Relaxed structures from a DFT study of P on C's site at the C core of the basal 30° Shockley partial in SiC (P63mc)

They can include metastable forms and reference structures, such as a clean host or a free molecule. Learned potentials proposed many of the starting structures, and made any amorphous part.

The defect in the dipole's cell (C447PSi448, net moment 1 μB), relaxed in r2SCAN:
896
Lattice="19.1785 -20.1684 -0.681 18.2296 20.1684 0.7312 0 0 12.3107" pbc="T T T"
Si 20.823 -2.199 0.129
C 15.409 -0.328 0.072
Si 12.095 0.371 0.068
C 17.264 -17.957 0.194
Si 20.825 -17.33 0.199
C 20.9 -5.353 0.239
Si 19.11 -4.729 0.224
C 19.058 -2.834 0.152
C 24.435 -2.8 0.183
Si 15.498 -2.22 0.181
Si 26.21 -2.137 0.196
C 15.549 -15.435 0.286
C 20.881 -15.439 0.252
Si 19.108 -14.808 0.261
C 19.138 -12.912 0.291
C 24.494 -12.915 0.317
Si 15.584 -12.29 0.324
Si 20.922 -12.287 0.293
C 15.594 -10.406 0.323
C 20.932 -10.396 0.303
Si 17.37 -9.773 0.301
Si 22.714 -9.761 0.324
C 17.364 -7.88 0.281
C 22.707 -7.86 0.317
Si 15.585 -7.263 0.294
Si 20.92 -7.244 0.282
C 15.566 -5.377 0.265
Si 13.785 -4.76 0.301
Si 24.475 -4.696 0.277
C 13.744 -2.863 0.258
C 13.805 -12.905 0.363
C 10.258 -10.393 0.425
C 26.287 -10.401 0.386
Si 12.037 -9.778 0.373
C 12.035 -7.895 0.352
Si 10.254 -7.289 0.412
Si 26.286 -7.211 0.393
C 10.251 -5.41 0.418
C 26.282 -5.299 0.359
Si 10.237 -2.516 0.397
Si 28.071 -9.767 0.453
C 28.067 -7.855 0.478
Si 8.458 -4.816 0.505
Si 29.895 -4.699 0.544
C 31.672 -5.35 0.598
C 8.45 -2.945 0.562
C 29.939 -2.802 0.604
C 3.213 -2.844 0.67
Si 4.991 -2.221 0.656
Si 31.751 -2.192 0.691
C 5.06 -0.324 0.756
C 31.877 -0.297 0.838
Si 3.311 0.315 0.78
Si 35.414 0.321 0.84
Si 8.444 0.36 0.771
Si 30.141 0.344 0.911
C 3.414 2.206 0.879
C 8.79 2.187 1.026
C 30.201 2.242 1.026
Si 7.007 2.835 0.954
Si 33.735 2.845 0.963
C 7.069 4.715 1.004
Si 5.287 5.355 0.969
Si 7.109 7.864 1.044
Si 28.48 2.971 1.141
Si 10.698 5.302 1.13
Si 32.015 5.373 1.069
C 10.69 7.215 1.128
C 28.49 4.827 1.162
Si 26.71 5.42 1.24
C 26.708 7.297 1.231
Si 12.474 7.857 1.209
Si 28.488 7.902 1.171
C 12.465 9.756 1.218
Si 24.926 10.397 1.227
C 24.927 12.277 1.223
Si 12.472 12.924 1.25
C 25.001 2.252 1.314
C 12.505 4.705 1.268
C 23.184 4.753 1.321
Si 16.082 5.353 1.327
Si 21.407 5.373 1.341
C 16.055 7.249 1.284
C 21.385 7.265 1.309
Si 17.83 7.878 1.304
Si 23.154 7.896 1.284
C 17.819 9.766 1.293
C 23.149 9.775 1.266
Si 14.249 10.392 1.263
Si 19.597 10.4 1.293
C 14.253 12.292 1.283
C 19.603 12.293 1.301
Si 17.827 12.916 1.31
Si 23.157 12.907 1.271
C 17.85 14.805 1.342
C 23.171 14.791 1.303
Si 16.079 15.438 1.341
Si 21.406 15.431 1.34
Si 25.077 0.352 1.435
C 14.358 2.193 1.422
C 19.714 2.216 1.425
Si 12.542 2.818 1.368
Si 17.927 2.839 1.424
Si 23.227 2.865 1.37
C 17.87 4.728 1.357
C 16.128 17.334 1.402
Si 17.917 17.964 1.42
C 23.348 -0.298 1.523
Si 19.817 0.321 1.53
C 17.994 19.859 1.5
C 18.071 -0.321 1.568
Si 14.515 0.298 1.616
C 19.923 -17.958 1.724
Si 18.16 -17.328 1.742
C 16.401 -2.847 1.721
C 21.735 -2.823 1.691
Si 18.158 -2.21 1.679
Si 23.505 -2.182 1.686
C 12.755 -0.351 1.712
C 18.211 -15.438 1.795
Si 16.443 -14.805 1.825
Si 21.783 -14.809 1.802
C 21.814 -12.912 1.831
Si 18.25 -12.289 1.835
C 18.26 -10.402 1.839
Si 20.039 -9.767 1.838
C 14.701 -7.888 1.843
C 20.033 -7.871 1.823
Si 18.25 -7.253 1.814
C 18.23 -5.365 1.775
C 23.584 -5.334 1.818
Si 16.446 -4.741 1.786
Si 21.786 -4.718 1.772
C 27.208 -2.721 1.815
Si 12.851 -2.243 1.8
C 16.469 -12.913 1.854
Si 12.924 -12.277 1.912
Si 23.602 -12.288 1.854
C 12.929 -10.4 1.904
C 23.609 -10.393 1.871
Si 14.705 -9.776 1.865
Si 25.393 -9.758 1.916
C 25.389 -7.847 1.921
Si 12.922 -7.279 1.879
Si 23.599 -7.23 1.861
C 12.91 -5.398 1.862
Si 27.192 -4.654 1.904
Si 9.364 -9.778 1.972
C 9.362 -7.902 1.958
Si 7.585 -7.287 2.026
Si 28.966 -7.223 2.035
Si 11.134 -4.8 1.96
C 11.103 -2.896 1.98
C 7.588 -5.416 2.056
C 28.976 -5.318 2.052
Si 5.829 -4.755 2.111
Si 7.635 -2.26 2.14
Si 29.052 -2.16 2.144
Si 32.58 -4.722 2.161
C 5.857 -2.861 2.175
C 32.629 -2.825 2.229
Si 2.341 -2.208 2.221
Si 34.427 -2.201 2.268
C 7.704 -0.36 2.292
C 2.409 -0.312 2.3
Si 0.657 0.32 2.32
Si 5.949 0.298 2.322
Si 27.637 0.55 2.347
C 34.515 -0.306 2.368
Si 32.758 0.329 2.403
Si 4.321 2.831 2.44
C 29.274 -0.294 2.455
C 6.096 2.189 2.459
C 32.842 2.219 2.497
C 4.382 4.723 2.493
Si 9.769 2.744 2.639
Si 31.09 2.861 2.566
C 9.789 4.657 2.636
C 31.123 4.749 2.614
Si 7.994 5.319 2.568
C 8.006 7.228 2.59
C 27.621 2.369 2.705
Si 29.369 5.417 2.694
C 29.376 7.294 2.702
Si 9.793 7.853 2.657
C 9.787 9.758 2.682
Si 11.569 10.395 2.747
Si 25.854 2.918 2.824
C 25.828 4.79 2.797
Si 13.402 5.341 2.806
Si 24.056 5.397 2.844
C 13.379 7.239 2.765
C 18.723 7.256 2.85
C 24.043 7.281 2.82
Si 15.157 7.87 2.812
Si 20.495 7.885 2.846
Si 25.818 7.902 2.777
C 15.145 9.762 2.808
C 20.486 9.771 2.83
C 25.815 9.775 2.758
Si 16.926 10.396 2.83
Si 22.262 10.402 2.81
C 11.569 12.302 2.774
C 16.931 12.292 2.844
C 22.266 12.29 2.812
Si 15.152 12.916 2.832
Si 20.494 12.915 2.841
C 11.605 2.142 2.888
C 22.362 2.23 2.928
Si 20.584 2.848 2.95
C 15.197 4.718 2.868
C 20.531 4.737 2.892
Si 18.75 5.362 2.888
C 15.176 14.808 2.864
C 20.514 14.801 2.873
Si 18.746 15.436 2.89
C 18.789 17.33 2.949
C 26.057 -0.247 2.989
Si 22.454 0.335 3.043
C 17.051 2.208 2.973
Si 15.252 2.829 2.95
C 15.443 -0.336 3.138
C 20.71 -0.311 3.088
Si 17.178 0.312 3.09
C 19.058 -2.835 3.232
Si 20.822 -2.199 3.208
C 17.264 -17.956 3.271
Si 20.823 -17.329 3.278
C 20.88 -15.439 3.331
Si 19.107 -14.807 3.34
C 15.572 -5.38 3.341
C 20.9 -5.354 3.318
Si 19.11 -4.73 3.303
C 13.76 -2.873 3.324
C 24.451 -2.787 3.259
Si 15.509 -2.226 3.253
Si 26.238 -2.118 3.279
Si 11.799 0.256 3.272
C 15.55 -15.434 3.363
C 13.806 -12.905 3.441
C 19.138 -12.912 3.369
C 24.497 -12.92 3.394
Si 15.584 -12.29 3.4
Si 20.922 -12.288 3.371
C 15.594 -10.406 3.398
C 20.932 -10.397 3.381
Si 12.038 -9.78 3.45
Si 17.37 -9.773 3.378
Si 22.713 -9.762 3.403
C 12.035 -7.899 3.43
C 17.366 -7.881 3.358
C 22.707 -7.861 3.396
Si 15.587 -7.265 3.372
Si 20.92 -7.244 3.361
C 26.284 -5.299 3.435
Si 13.793 -4.765 3.379
Si 24.481 -4.69 3.354
C 10.256 -10.393 3.503
C 26.287 -10.401 3.465
Si 28.071 -9.767 3.531
Si 10.251 -7.3 3.486
Si 26.286 -7.211 3.47
C 10.246 -5.433 3.495
C 28.067 -7.854 3.556
Si 8.475 -4.797 3.587
Si 29.893 -4.7 3.627
Si 10.23 -2.326 3.595
C 31.672 -5.35 3.676
C 8.471 -2.919 3.651
C 3.208 -2.845 3.745
C 29.935 -2.803 3.694
Si 4.983 -2.221 3.733
Si 31.746 -2.187 3.776
C 5.039 -0.325 3.826
C 31.857 -0.294 3.934
Si 3.298 0.315 3.853
Si 8.576 0.265 3.879
Si 35.415 0.322 3.918
Si 30.101 0.352 4.006
C 3.411 2.206 3.958
Si 7.024 2.807 4.036
Si 33.735 2.846 4.04
Si 5.293 5.347 4.048
C 10.215 -0.509 4.136
C 8.804 2.141 4.101
C 30.204 2.24 4.11
C 7.077 4.699 4.082
Si 32.016 5.373 4.147
Si 7.109 7.863 4.123
Si 28.474 2.927 4.228
C 28.486 4.802 4.244
Si 10.701 5.302 4.205
C 10.692 7.216 4.205
Si 28.487 7.904 4.249
C 12.506 4.691 4.33
Si 26.712 5.414 4.318
C 26.709 7.293 4.309
Si 12.474 7.858 4.286
C 12.465 9.757 4.296
C 23.149 9.775 4.343
Si 14.249 10.392 4.341
Si 24.925 10.396 4.306
C 24.926 12.276 4.303
Si 12.472 12.924 4.327
Si 23.156 12.907 4.348
C 25.001 2.261 4.388
Si 12.541 2.797 4.422
Si 23.228 2.866 4.445
C 17.87 4.727 4.435
C 23.184 4.754 4.398
Si 16.082 5.352 4.405
Si 21.407 5.374 4.418
C 16.055 7.248 4.362
C 21.385 7.265 4.386
Si 17.83 7.878 4.382
Si 23.154 7.896 4.361
C 17.819 9.766 4.371
Si 19.597 10.399 4.371
C 14.253 12.292 4.361
C 19.602 12.292 4.379
Si 17.827 12.915 4.388
C 17.85 14.805 4.42
C 23.169 14.79 4.379
Si 16.079 15.438 4.418
Si 21.404 15.43 4.417
Si 25.117 0.37 4.496
C 14.365 2.192 4.488
C 19.714 2.216 4.504
Si 17.927 2.838 4.502
C 16.128 17.333 4.48
Si 17.916 17.964 4.498
C 23.369 -0.289 4.584
Si 19.814 0.32 4.611
C 17.993 19.859 4.578
C 12.855 -0.369 4.726
C 18.066 -0.321 4.651
Si 14.55 0.295 4.652
C 19.922 -17.958 4.803
Si 18.159 -17.328 4.82
Si 21.788 -4.717 4.849
C 16.4 -2.848 4.802
C 21.739 -2.82 4.766
Si 18.157 -2.21 4.758
Si 23.51 -2.174 4.759
C 18.21 -15.439 4.873
Si 16.442 -14.806 4.903
Si 21.784 -14.809 4.88
C 16.469 -12.913 4.932
C 21.815 -12.912 4.908
Si 18.25 -12.29 4.913
Si 23.604 -12.292 4.932
C 18.26 -10.402 4.917
C 23.61 -10.395 4.949
Si 14.709 -9.78 4.942
Si 20.039 -9.768 4.916
C 14.709 -7.897 4.92
C 20.032 -7.872 4.901
Si 18.25 -7.254 4.892
Si 23.6 -7.23 4.937
C 12.932 -5.425 4.936
C 18.23 -5.366 4.854
C 23.586 -5.335 4.892
Si 16.446 -4.742 4.865
C 27.199 -2.731 4.897
Si 12.881 -2.266 4.867
Si 12.924 -12.277 4.99
C 12.93 -10.4 4.982
Si 25.394 -9.759 4.994
C 9.361 -7.901 5.038
C 25.389 -7.847 4.999
Si 12.932 -7.292 4.956
Si 11.157 -4.845 5.014
Si 27.189 -4.658 4.982
C 11.172 -3.015 5.011
Si 9.364 -9.778 5.052
Si 7.587 -7.281 5.102
Si 28.965 -7.225 5.113
C 7.588 -5.407 5.128
C 28.973 -5.321 5.131
Si 5.826 -4.756 5.188
Si 32.582 -4.723 5.238
C 5.838 -2.869 5.25
Si 7.6 -2.251 5.212
Si 29.022 -2.148 5.223
C 32.634 -2.828 5.305
Si 2.341 -2.208 5.3
Si 34.43 -2.201 5.345
C 7.606 -0.359 5.326
C 2.41 -0.313 5.38
C 34.522 -0.306 5.443
Si 0.656 0.319 5.4
Si 5.915 0.302 5.388
C 29.161 -0.263 5.516
Si 32.77 0.331 5.472
C 6.092 2.188 5.537
Si 4.324 2.833 5.519
C 32.845 2.22 5.574
Si 31.094 2.863 5.641
C 4.383 4.722 5.571
Si 8.002 5.31 5.644
Si 9.799 2.737 5.7
C 9.797 4.652 5.709
C 31.125 4.751 5.691
C 8.008 7.223 5.667
Si 9.793 7.851 5.735
C 27.592 2.372 5.778
Si 29.371 5.419 5.763
C 13.377 7.233 5.84
C 29.377 7.295 5.777
C 9.787 9.757 5.76
C 25.815 9.775 5.836
Si 11.569 10.395 5.825
C 10.248 -0.52 5.91
Si 25.839 2.928 5.899
C 15.195 4.716 5.945
C 25.822 4.797 5.877
Si 13.398 5.331 5.879
Si 24.052 5.4 5.922
C 18.723 7.256 5.927
C 24.042 7.283 5.898
Si 15.156 7.868 5.889
Si 20.495 7.885 5.924
Si 25.817 7.901 5.854
C 15.144 9.761 5.885
C 20.486 9.771 5.908
Si 16.926 10.395 5.908
Si 22.262 10.402 5.888
C 11.569 12.301 5.851
C 16.931 12.291 5.922
C 22.266 12.29 5.891
Si 15.152 12.916 5.91
Si 20.494 12.915 5.919
C 15.177 14.807 5.942
C 25.95 -0.285 6.045
C 11.645 2.154 5.951
C 22.366 2.23 6.005
Si 15.247 2.825 6.023
Si 20.586 2.848 6.027
C 20.532 4.736 5.969
Si 18.751 5.362 5.966
C 20.513 14.801 5.951
Si 18.746 15.436 5.969
C 18.789 17.33 6.027
Si 22.466 0.336 6.112
Si 27.591 0.554 6.141
C 17.047 2.207 6.051
C 15.423 -0.332 6.22
C 20.72 -0.312 6.163
Si 11.883 0.26 6.18
Si 17.166 0.311 6.174
C 19.061 -2.835 6.309
C 24.435 -2.8 6.338
Si 15.506 -2.222 6.334
Si 20.825 -2.2 6.285
C 17.263 -17.957 6.35
Si 20.826 -17.33 6.356
C 15.549 -15.435 6.442
C 20.882 -15.44 6.408
Si 19.109 -14.808 6.417
C 19.139 -12.913 6.447
Si 20.924 -12.289 6.449
C 17.366 -7.881 6.437
Si 15.587 -7.265 6.45
Si 20.921 -7.244 6.438
C 15.571 -5.38 6.419
C 20.902 -5.354 6.395
Si 19.111 -4.73 6.38
Si 24.476 -4.696 6.432
C 13.76 -2.871 6.41
Si 26.21 -2.137 6.351
C 13.805 -12.905 6.519
C 24.501 -12.926 6.472
Si 15.584 -12.29 6.48
C 15.594 -10.406 6.478
C 20.932 -10.397 6.458
C 26.288 -10.403 6.542
Si 12.037 -9.779 6.528
Si 17.37 -9.773 6.456
Si 22.714 -9.762 6.48
C 12.035 -7.899 6.507
C 22.708 -7.861 6.473
Si 26.286 -7.211 6.548
C 26.282 -5.299 6.514
Si 13.791 -4.763 6.456
Si 10.259 -2.328 6.489
C 10.257 -10.395 6.581
Si 28.071 -9.767 6.609
C 28.067 -7.855 6.634
Si 10.252 -7.295 6.567
C 10.249 -5.429 6.566
Si 8.481 -4.787 6.654
Si 29.895 -4.699 6.7
C 8.488 -2.907 6.699
C 31.672 -5.35 6.753
C 3.21 -2.846 6.825
C 29.939 -2.802 6.759
Si 4.986 -2.221 6.812
Si 31.751 -2.192 6.846
Si 8.662 0.236 6.783
C 5.042 -0.327 6.908
Si 3.303 0.314 6.936
C 31.878 -0.297 6.994
Si 35.412 0.321 6.997
C 3.414 2.205 7.036
Si 30.141 0.344 7.066
Si 7.048 2.784 7.106
Si 33.734 2.845 7.118
Si 5.301 5.338 7.125
C 8.849 2.11 7.159
C 30.201 2.242 7.181
C 7.089 4.684 7.158
Si 32.015 5.373 7.225
Si 7.111 7.86 7.2
Si 28.48 2.971 7.297
C 28.49 4.826 7.318
Si 10.701 5.298 7.282
C 10.691 7.213 7.283
Si 28.488 7.901 7.327
C 12.505 4.692 7.41
Si 26.71 5.419 7.395
C 16.055 7.248 7.439
C 26.708 7.295 7.387
Si 12.474 7.856 7.362
Si 23.154 7.896 7.439
C 12.465 9.756 7.373
C 17.818 9.766 7.449
C 23.149 9.775 7.422
Si 14.249 10.391 7.418
Si 19.597 10.399 7.449
Si 24.926 10.397 7.383
C 14.253 12.292 7.439
C 24.927 12.279 7.379
Si 12.472 12.924 7.405
Si 23.156 12.907 7.426
C 25.001 2.252 7.47
Si 12.54 2.797 7.498
Si 23.228 2.865 7.526
C 17.87 4.727 7.511
C 23.184 4.753 7.476
Si 16.082 5.352 7.481
Si 21.407 5.373 7.497
C 21.385 7.265 7.465
Si 17.83 7.877 7.46
C 19.602 12.292 7.457
Si 17.826 12.915 7.466
C 17.849 14.805 7.498
C 23.17 14.79 7.458
Si 16.078 15.438 7.496
Si 21.405 15.43 7.495
Si 25.078 0.352 7.591
C 14.358 2.192 7.567
C 19.714 2.216 7.58
Si 17.927 2.838 7.577
C 16.127 17.333 7.558
Si 17.915 17.964 7.577
C 18.073 -0.322 7.722
C 23.349 -0.298 7.68
Si 14.49 0.297 7.723
Si 19.818 0.321 7.685
C 17.99 19.859 7.657
C 21.735 -2.823 7.847
Si 18.159 -2.211 7.834
Si 23.506 -2.182 7.843
C 12.732 -0.354 7.789
C 19.923 -17.958 7.88
Si 18.16 -17.328 7.897
C 18.231 -5.366 7.931
Si 16.447 -4.741 7.941
Si 21.786 -4.718 7.928
C 16.402 -2.848 7.877
Si 12.846 -2.243 7.936
C 18.211 -15.439 7.95
Si 16.443 -14.806 7.98
Si 21.788 -14.813 7.956
C 16.469 -12.913 8.01
C 21.817 -12.914 7.986
Si 18.25 -12.29 7.99
Si 23.605 -12.293 8.009
C 18.26 -10.402 7.994
C 23.61 -10.396 8.026
Si 14.705 -9.776 8.02
Si 20.039 -9.768 7.993
C 14.7 -7.888 7.998
C 20.033 -7.872 7.979
Si 12.921 -7.276 8.033
Si 18.251 -7.254 7.969
Si 23.599 -7.23 8.016
C 12.909 -5.396 8.012
C 23.585 -5.334 7.974
C 27.208 -2.721 7.971
Si 12.924 -12.277 8.068
C 12.929 -10.401 8.06
Si 9.364 -9.778 8.128
Si 25.394 -9.76 8.071
C 9.361 -7.904 8.114
C 25.389 -7.848 8.076
Si 11.131 -4.784 8.077
Si 27.192 -4.654 8.059
C 11.103 -2.892 8.062
Si 7.588 -7.278 8.177
Si 28.966 -7.223 8.19
C 7.595 -5.402 8.202
C 28.976 -5.318 8.207
Si 5.834 -4.751 8.262
Si 32.58 -4.722 8.317
C 5.864 -2.86 8.322
Si 7.647 -2.251 8.277
Si 29.052 -2.16 8.3
C 32.629 -2.825 8.385
Si 2.34 -2.208 8.377
Si 34.427 -2.201 8.424
C 7.744 -0.361 8.351
Si 5.987 0.29 8.434
C 2.405 -0.313 8.456
C 34.514 -0.306 8.524
Si 0.656 0.319 8.476
Si 27.637 0.55 8.503
C 29.274 -0.294 8.611
Si 32.758 0.329 8.559
C 6.113 2.178 8.609
Si 4.336 2.823 8.592
C 4.389 4.716 8.648
C 32.841 2.219 8.653
Si 31.09 2.861 8.722
Si 8.003 5.307 8.721
C 8.008 7.221 8.744
Si 9.795 2.723 8.781
C 9.795 4.645 8.787
C 31.123 4.749 8.77
Si 29.369 5.417 8.849
Si 9.793 7.85 8.812
C 9.787 9.756 8.837
C 27.621 2.369 8.86
C 13.378 7.237 8.916
C 29.376 7.294 8.858
Si 25.818 7.901 8.932
C 25.815 9.775 8.913
Si 11.569 10.393 8.903
C 11.569 12.301 8.929
C 11.638 2.161 9.037
Si 25.854 2.918 8.979
C 15.196 4.717 9.02
C 20.53 4.736 9.047
C 25.828 4.79 8.953
Si 13.4 5.337 8.952
Si 18.749 5.362 9.044
Si 24.056 5.397 8.999
C 18.722 7.256 9.005
C 24.043 7.281 8.976
Si 15.157 7.869 8.966
Si 20.495 7.885 9.001
C 15.145 9.761 8.963
C 20.486 9.77 8.986
Si 16.926 10.395 8.985
Si 22.262 10.402 8.965
C 16.931 12.292 8.999
C 22.266 12.29 8.968
Si 15.152 12.916 8.988
Si 20.494 12.915 8.996
C 15.176 14.808 9.02
C 20.513 14.801 9.029
Si 18.746 15.436 9.046
C 26.058 -0.247 9.145
C 17.049 2.207 9.125
C 22.361 2.23 9.083
Si 15.252 2.827 9.097
Si 20.583 2.848 9.105
C 18.789 17.33 9.105
C 20.708 -0.312 9.244
Si 17.168 0.311 9.235
Si 22.453 0.335 9.199
C 15.427 -0.335 9.268
Si 11.829 0.275 9.316
C 17.264 -17.956 9.427
Si 20.827 -17.331 9.43
C 19.057 -2.834 9.388
C 24.452 -2.788 9.415
Si 15.5 -2.223 9.402
Si 20.821 -2.199 9.364
Si 26.239 -2.118 9.435
C 15.55 -15.435 9.518
C 20.882 -15.441 9.484
Si 19.109 -14.808 9.494
C 19.139 -12.913 9.524
Si 20.923 -12.288 9.525
C 20.932 -10.397 9.535
Si 17.37 -9.773 9.533
C 17.365 -7.88 9.513
Si 15.586 -7.263 9.527
Si 20.92 -7.244 9.516
C 15.568 -5.377 9.495
C 20.899 -5.354 9.474
Si 13.788 -4.76 9.529
Si 19.109 -4.729 9.459
Si 24.482 -4.69 9.51
C 13.748 -2.866 9.475
C 13.806 -12.905 9.596
C 24.499 -12.923 9.55
Si 15.584 -12.29 9.556
C 15.594 -10.406 9.554
C 26.288 -10.402 9.619
Si 12.037 -9.778 9.605
Si 22.714 -9.762 9.557
C 12.035 -7.896 9.584
C 22.707 -7.862 9.55
Si 10.253 -7.292 9.635
Si 26.286 -7.211 9.625
C 10.249 -5.423 9.634
C 26.284 -5.299 9.59
C 10.257 -10.392 9.659
Si 28.071 -9.767 9.686
C 28.067 -7.855 9.711
Si 8.477 -4.788 9.738
Si 10.243 -2.323 9.654
C 10.241 -0.503 9.701
C 31.671 -5.35 9.832
Si 29.893 -4.7 9.782
C 8.478 -2.911 9.799
C 29.935 -2.804 9.85
C 3.214 -2.844 9.898
Si 4.993 -2.221 9.88
Si 31.746 -2.187 9.931
C 5.06 -0.325 9.955
Si 3.312 0.314 9.997
Si 8.621 0.251 9.954
C 31.857 -0.294 10.09
Si 35.416 0.321 10.074
C 3.417 2.204 10.109
Si 30.101 0.352 10.161
C 8.823 2.129 10.249
Si 7.038 2.796 10.185
Si 33.735 2.846 10.195
C 7.083 4.692 10.237
Si 5.298 5.343 10.203
C 30.204 2.24 10.265
Si 32.016 5.374 10.302
Si 7.111 7.861 10.276
Si 28.474 2.927 10.384
C 28.486 4.802 10.4
Si 10.701 5.298 10.358
C 10.691 7.213 10.36
Si 12.474 7.855 10.44
Si 28.487 7.905 10.405
C 25.001 2.261 10.544
C 12.51 4.704 10.484
Si 26.712 5.414 10.473
C 16.053 7.247 10.517
C 21.385 7.265 10.542
C 26.709 7.293 10.464
Si 17.829 7.877 10.537
Si 23.154 7.896 10.516
C 12.465 9.755 10.451
C 17.818 9.766 10.526
C 23.149 9.776 10.498
Si 14.249 10.391 10.496
Si 19.597 10.399 10.526
Si 24.926 10.397 10.459
C 14.253 12.292 10.517
C 19.602 12.292 10.535
C 24.927 12.278 10.454
Si 12.472 12.923 10.483
Si 17.827 12.915 10.543
Si 23.157 12.908 10.502
C 23.171 14.791 10.532
C 14.372 2.196 10.643
Si 12.556 2.818 10.566
Si 23.228 2.866 10.6
C 17.868 4.726 10.59
C 23.184 4.754 10.553
Si 16.08 5.351 10.559
Si 21.407 5.374 10.574
C 17.85 14.805 10.575
Si 16.079 15.438 10.574
Si 21.407 15.431 10.571
C 16.128 17.333 10.635
C 23.368 -0.289 10.74
Si 25.117 0.37 10.652
C 19.711 2.216 10.659
Si 17.924 2.837 10.656
Si 17.917 17.964 10.654
C 17.994 19.859 10.734
C 18.054 -0.32 10.803
Si 14.557 0.299 10.788
Si 19.807 0.32 10.765
C 21.739 -2.82 10.921
Si 18.151 -2.209 10.913
Si 23.51 -2.174 10.914
C 12.852 -0.353 10.85
C 19.925 -17.959 10.957
Si 18.161 -17.329 10.974
C 18.211 -15.439 11.028
Si 21.783 -14.809 11.033
Si 18.248 -7.253 11.047
C 18.226 -5.364 11.009
C 23.585 -5.334 11.048
Si 16.441 -4.738 11.019
Si 21.788 -4.716 11.004
C 16.39 -2.843 10.956
Si 12.868 -2.253 11.019
Si 16.443 -14.806 11.058
C 16.469 -12.913 11.087
C 21.814 -12.911 11.063
Si 12.924 -12.276 11.145
Si 18.25 -12.289 11.068
Si 23.602 -12.289 11.085
C 12.929 -10.399 11.137
C 18.26 -10.401 11.072
C 23.609 -10.393 11.103
Si 14.708 -9.779 11.097
Si 20.038 -9.767 11.071
Si 25.394 -9.758 11.148
C 14.707 -7.895 11.076
C 20.031 -7.871 11.056
Si 12.932 -7.289 11.11
Si 23.599 -7.23 11.092
C 12.931 -5.421 11.09
Si 11.158 -4.84 11.15
Si 27.19 -4.658 11.137
C 11.156 -2.999 11.142
C 27.199 -2.732 11.052
Si 9.366 -9.773 11.206
C 9.365 -7.893 11.192
C 25.389 -7.846 11.153
Si 7.586 -7.284 11.253
Si 28.965 -7.225 11.268
C 7.587 -5.413 11.277
C 28.973 -5.322 11.286
Si 5.827 -4.755 11.34
Si 32.582 -4.723 11.393
C 5.846 -2.866 11.403
Si 7.612 -2.251 11.364
Si 29.022 -2.148 11.379
C 32.634 -2.828 11.46
Si 2.347 -2.208 11.453
Si 34.43 -2.201 11.5
C 2.424 -0.312 11.531
C 7.624 -0.349 11.466
Si 5.918 0.302 11.521
C 34.522 -0.306 11.599
Si 0.664 0.318 11.553
Si 32.77 0.331 11.628
C 29.161 -0.263 11.671
C 6.092 2.193 11.689
C 32.845 2.22 11.73
Si 4.323 2.834 11.67
C 4.382 4.724 11.725
Si 31.094 2.863 11.796
C 31.125 4.751 11.846
Si 8 5.314 11.797
C 8.008 7.225 11.822
C 27.592 2.372 11.933
Si 9.789 2.729 11.856
C 9.797 4.649 11.867
Si 29.371 5.42 11.918
C 29.377 7.295 11.932
Si 9.793 7.852 11.889
C 9.787 9.757 11.915
C 25.822 4.797 12.032
Si 13.398 5.335 12.037
C 13.377 7.235 11.997
Si 15.156 7.869 12.045
Si 25.818 7.903 12.008
C 15.144 9.761 12.041
C 25.816 9.778 11.99
Si 11.57 10.394 11.98
Si 22.262 10.402 12.043
C 11.569 12.301 12.007
C 22.267 12.291 12.045
C 11.676 2.206 12.117
Si 25.839 2.929 12.054
C 15.194 4.716 12.103
C 20.531 4.736 12.124
Si 18.75 5.362 12.121
Si 24.052 5.4 12.077
C 18.723 7.256 12.083
C 24.042 7.284 12.053
Si 20.495 7.885 12.079
C 20.486 9.771 12.063
Si 16.926 10.395 12.063
C 16.931 12.291 12.077
Si 15.152 12.915 12.065
Si 20.495 12.915 12.074
C 15.177 14.807 12.097
C 20.515 14.802 12.106
Si 18.747 15.437 12.123
P 10.192 -0.446 12.242
C 25.95 -0.285 12.201
C 17.046 2.207 12.209
C 22.365 2.23 12.16
Si 15.247 2.826 12.182
Si 20.585 2.848 12.182
C 18.792 17.331 12.182
C 20.716 -0.312 12.317
Si 17.16 0.312 12.332
Si 22.464 0.335 12.266
Si 27.591 0.554 12.296
